DFT results

r²SCAN gives Li2Cr2O7·2H2O (Cc) a hole effective mass along b of 38 m_e and a hole mass 22° off the c-axis of 49 m_e.